Computed values

[DFT-HSE06] a Si dangling bond (backed by three N) with Sb in place of the Si near the interface of Si3N4 on the polar faces of GaN, 5.1 Å into the amorphous Si3N4 from interface 2, the N face, (000-1), of GaN against Si3N4 (remark: one site in one model; shallow levels aren't counted; the carrier is trapped on other atoms nearby): stable charge state at the VBM of GaN = 2 e, stable charge q at the GaN conduction-band edge Fermi level position = -1 e
[HSE06 ΔSCF on r2SCAN geometries] amorphous In-Zn mixed oxide with a molar In-to-Zn ratio of 2:1, Zn atom (neighbours O at 1.95, 2.04, 2.05, 2.11 and 2.45 Å; H at 1.97 Å; nearest metal Zn at 2.72 Å; 1.97 Å from the defect) at interstitial H (charge -1; as H on metal; nearest metals Zn at 2.0 Å, In at 2.0 Å, Zn at 2.0 Å, Zn at 2.3 Å and Zn at 3.1 Å) (remark: not checked against measurements; a learned potential made the glass; it may ionize in a larger cell; usually not the lowest form at this charge; without the cell's charged background, about 0.2 eV higher per unit of positive charge): Zn 2p core-level binding energy shift relative to the Zn average in the defect-free film = -0.27 eV
[DFT-r2SCAN] amorphous indium gallium zinc oxide with an atomic ratio of In:Ga:Zn = 2:1:3, O atom (bonded to 2 In and 1 Zn; 3.96 Å from the defect) at an O vacancy holding one H (charge -1; as H on metal; the missing O was bonded to 2 In and 2 Zn; nearest metals Zn at 1.8 Å, Zn at 1.9 Å, In at 2.4 Å, In at 3.1 Å and Zn at 3.5 Å) (remark: such values missed their lab check; a learned potential made the glass; the structure isn't a minimum in HSE06; it may ionize in a larger cell; metals trap two of the electrons, and in HSE06 such forms are almost never as stable as charge +1): oxygen-17 quadrupolar coupling C_Q = 4.26 MHz, asymmetry parameter η of the electric field gradient tensor = 0.80
[DFT-r2SCAN] amorphous In-Ga mixed oxide with a molar In-to-Ga ratio of 1:5, Ga atom (bonded to 5 O; 2.84 Å from the defect) at interstitial H (charge -1; as H on metal; nearest metals Ga at 1.6 Å, Ga at 2.3 Å, Ga at 2.4 Å, Ga at 2.8 Å and Ga at 3.0 Å) (remark: not checked against measurements; a learned potential made the glass; usually not the lowest form at this charge; without the cell's charged background, about 0.2 eV higher per unit of positive charge; with the core hole its sign may differ): initial-state Ga 1s core-level binding energy shift relative to the Ga average in the defect-free film = -0.45 eV, change in the atom's initial-state Ga 1s binding energy on introducing the defect = 0.01 eV
[r2SCAN on HSE06 geometries] alpha-Al2O3 (R-3c), Pt on Al's site, charge 0, spin 1/2, about C1 symmetry, nucleus: O with 3 Al at 1.84 to 1.99 Å and 1 Pt at 2.00 Å, 2.0 Å from the atom with the most spin, mean of 2 alike: quadrupolar coupling constant χ of oxygen-17 = -5.05 MHz, Voronoi atomic spin population ρ = 0.014 electrons
[harmonic transition-state theory on optB88-vdW//rev-vdW-DF2] the reaction AlCpI2* → AlCpI* + I* on Al-terminated Ni2Al3(10-11) (remark: the same calculation in rev-vdW-DF2 missed its lab check on barriers): 300 °C reverse rate constant per site at unit coverages, log10(k/s⁻¹) = 9.1, log10 of the reactive sticking coefficient at 300 °C = 0.0
[PBEsol on HSE06 geometries] o-HfO2 (No. 29), defect pair of a substitutional zirconium impurity at the hafnium site and a substitutional titanium impurity at the hafnium site, charge -2, spin 1, about C1 symmetry, nucleus: Hf with 7 O at 2.06 to 2.23 Å, 3.38 Å from the atom with the most spin (remark: hardly checked against measurements for such a metal; the electron may be partly the host's own; the isotropic part lacks core polarization): isotropic component of the ¹⁷⁷Hf hyperfine tensor = 4.44 MHz, ¹⁷⁷Hf dipolar HFC A_dip (A∥ = A_iso + 2A_dip) = -0.28 MHz
[rev-vdW-DF2] the reaction Sc(Me-amd)(Cp)* → Sc(Me-amd)* + (Cp)* on Sc/Si-terminated ScSi(010) (axes c < a < b), Me-amd: N,N'-dimethylacetamidinate: d(Sc–C) at the transition state for the bond being cleaved = 3.18 Å, ν‡ (magnitude of the imaginary frequency, fixed slab) = 69 1/cm, net Bader charge of the adsorbate at the transition state = -1.10 e, ZPE(TS) − ZPE(reactant state) = -0.07 eV
[RPBE ΔSCF on r2SCAN+rVV10 geometries] bare Al(111), B atom (in B2H5; bonded to 3 H and B, and to Al of the surface) of the adsorbed product of the step B2H6 → H* + B2H5* (B2H6 dissociates at its B-H bond), coverage 0.91 per nm² (remark: its lab check passed, but had no case like this; the product may have lower forms): E_B(B 1s) (E_F = 0, calibrated to one experimental line) = 189.47 eV
[harmonic transition-state theory on rev-vdW-DF2] the reaction Ir(cod)(Cp)* → Ir(Cp)* + cod* on Ir(111) precovered with 5.6 NH per nm², 1.61 nm² cell, cod: 1,5-cyclooctadiene (remark: this method missed its lab check on clean surfaces' barriers; the layer has a lower arrangement that the search missed; the search may have missed a lower arrangement of the layer; DFT didn't follow the whole path; may be too fast, as any rise to the separated fragments isn't counted): decadic logarithm of the forward rate coefficient in s⁻¹ at 200 °C = -9.5, decadic logarithm of the forward rate coefficient in s⁻¹ at 300 °C = -5.4, decadic logarithm of the forward rate coefficient in s⁻¹ at 400 °C = -2.5, log10 γ (reaction probability per gas-phase collision with the surface, no blocking by the layer, 300 °C) = -14.7
[DFT-r2SCAN] monoclinic ZrO2 (P21/c), Mg on Zr's site next to Ti on Zr's site, in its lowest form at each charge (remark: not checked against measurements): lowest eigenvalue of the elastic dipole tensor in charge state -2, with the Fermi level at the VBM (positive for lattice expansion) = -11.9 eV, intermediate principal double-force moment of the defect (elastic dipole, positive = expansive), charge -2, Fermi level at the top of the valence band = -5.3 eV, P_max(q = -2, E_F = E_VBM), largest eigenvalue of the elastic dipole tensor (positive = expansion) = 0.1 eV
[r2SCAN+rVV10] antiparallel bilayer of Sb2Te3 in AbCaB CbAcB stacking, stacking notation starts at the bottom, capitals mark anions (remark: not checked against measurements): valence band edge vs. the vacuum level above the top surface (at 0.04 of the way along Γ→K) = -4.849 eV, layer 1 contribution to the VBM (layers counted from the bottom) = 49 %, layer 2 contribution to the VBM (layers counted from the bottom) = 51 %, vacuum-aligned CBM (top-side vacuum, 0.14 of the way from Γ to M) = -4.209 eV, projected weight of the lowest-energy conduction band state on layer 1 from the bottom = 44 %, projected weight of the lowest-energy conduction band state on layer 2 from the bottom = 56 %
[RPBE] Ni substituting for Si at the coincidence interface of Si-terminated NiSi2(111) with O-terminated α-quartz SiO2(0001), one antisite atom per 0.88 nm², matched at 7:4 surface cells, rotated by 19.1°, SiO2 strained by 2.4% and 2.4% (remark: the same calculation in r2SCAN missed its lab check; an idealized interface, with no sites tried inside the SiO2; the partner has distorted; a lower, rearranged form isn't counted; the conductor would break within itself first; the bare oxygen-rich face may have a lower form): Rice–Wang ΔW_sep per antisite atom (NiSi2 fracture surface, < 0 embrittling) = -0.61 eV
[PBEsol on r2SCAN geometries] MoC (No. 187), chromium diffusion via vacancies, Mo sublattice, paired with V_Mo, rich limits at the elemental references or the onset of spontaneous vacancy formation, other compounds not considered (remark: the same calculation in r2SCAN missed its lab check; diffusion in real samples may be far faster): diffusion activation energy at the equilibrium vacancy concentration under Mo-rich conditions = 9.39 eV, diffusion activation energy at the equilibrium vacancy concentration under C-rich conditions = 8.94 eV
[optB88-vdW//rev-vdW-DF2] the reaction Al(iPr-amd)(C2H5)2* → Al(C2H5)2* + iPr-amd* on Al-terminated NiAl(100), iPr-amd: N,N'-diisopropylacetamidinate (remark: this method puts whole depositions too far uphill; a bond is so stretched that an adsorbate may be little more than its pieces): reaction energy with each species adsorbed separately = -0.58 eV
[DFT-r2SCAN] La-doped monoclinic HfO2 (P21/c) with La on 6.25% of cation sites and charge-compensating vacancies on 1.56% of O sites, in-plane lattice fixed to the polar phase's (001) plane at +1% biaxial strain, most stable orientation of this phase, one Hf30La2O63 special quasirandom structure (remark: not checked against measurements): total energy difference with respect to the Pca2_1 ferroelectric film = -27.7 meV per formula unit
[PBEsol + non-self-consistent spin-orbit coupling on rescaled r2SCAN geometries] OsSi (No. 221), unsupported Ø 0.94 nm nanowire with [111] axial orientation, made, wire stoichiometry Os14Si14, 28 atoms in the 1D unit cell, temperature 300 K, axial current flow (remark: not checked against measurements): ballistic conductance G_b = 5.86 G₀, specific ballistic conductance G_b/A = 0.651 ×10¹⁵ S/m², ballistic conductance per area normalized to the bulk value = 1.90, σ/σ_bulk (same constant τ) = 0.490
[r2SCAN ΔSCF on r2SCAN+rVV10 geometries] bare Co(0001), surface Co atom (bonded to 9 Co, and to Si and I of the adsorbate; 0.1 Å above the adsorbate-free surface's top heavy atom; one of 2 alike) beside reacted SiI4 (split into Si (on Co) and 4 × I (on Co)), coverage 1.19 per nm² (remark: its lab check passed, but had no case like this; its calibration, in a metal, may not carry over; other products may be lower; about the mean of a spin-split line): E_B(Co 2p3/2) (E_F = 0, calibrated to one experimental line) = 778.30 eV
[RPBE] diffusion of the pair of substitutional Sb and a vacancy on Si sites along the (131) twin boundary in C54 TiSi2, a < b < c (remark: not checked against measurements): activation energy for migration along [10-1] = 1.67 eV, E_m in the plane, perpendicular to [10-1] = 1.94 eV, excess migration barrier over bulk for the easiest direction = 0.76 eV, migration barrier in the easiest direction minus the bulk's, plus the segregation energy = -0.45 eV
[r2SCAN+rVV10] α-cristobalite SiO2(101) with a single-silanol density of 4.9 nm⁻², band of the Hf-N stretch of N bonded to two C and Hf (mixed with the torsion of CH3 bonded to C; one mode per cell) at the reacting site after the step O-H* + Hf(NEt2)4 → O-Hf(NEt2)3* + HNEt2, cell covering 1.6 square nanometres (remark: the product may have lower forms): mean bond length ⟨r⟩ of the stretching bonds = 2.122 Å, Cartesian harmonic force constant k coupling the two atoms along their bond = 11.3 eV/Å²
[ωB97X-D3(BJ) (ωB97X-V for some structures)] homogeneous gas reaction W(CH3)6 + O → W(CH2)(CH3)5 + OH (abstraction by O): entropy change from separated reactants to the triplet-path TS at 298 K and 1 bar = -112.1 J/(mol K), zero-point energy contribution to the activation enthalpy relative to the separated reactants on the triplet pathway = -16.0 kJ mol⁻¹
[HISS] oxygen interstitial near the interface between orthorhombic Hf0.5Zr0.5O2(100) and amorphous SiO2, 0.8 Å into the amorphous SiO2 from interface 2, bonded to 1 O + 1 Si at charge +2, bonded to 1 Hf + 2 Si at charge -2, Fermi level at the VBM of orthorhombic Hf0.5Zr0.5O2, against O2 molecules (remark: one site in one model; not converged with the cell's size; not checked against measurements): formation energy (q = -2) = 7.40 eV
[ωB97X-D3(BJ)] product complex of the gas-phase ligand exchange Nb((CH3)3CN)(N(CH3)2)3 + SiH(CH3)3 → NbH((CH3)3CN)(N(CH3)2)2 + Si(CH3)3(N(CH3)2), spin singlet: Nb–N separation for the bond that undergoes scission in the reaction = 2.40 Å, Mayer bond order of the reaction's scissile Nb–N bond = 0.28, Si–H separation for the bond that undergoes scission in the reaction = 2.66 Å, Mayer bond order of the reaction's scissile Si–H bond = 0.05, separation of the niobium and hydrogen atoms between which the reaction forms a bond = 1.83 Å, Mayer bond index of the Nb-H bond that the reaction creates = 0.89
[PBE0-D3(BJ)/SMD//B3LYP-D4] Si–O bond cleavage in Si(OH)3-OSi(OH)2F (a cluster model of SiO2) by H3PO4 in aqueous solution, with 3 extra explicit water molecules and 1 M etchant, via an associative route (remark: this method missed its lab check; in ωB97M-V/SMD it lies below a neighboring minimum, so is no barrier from that side): G(TS2) − G(separated reactants) for H transfer at 25 °C = 45.0 kJ mol⁻¹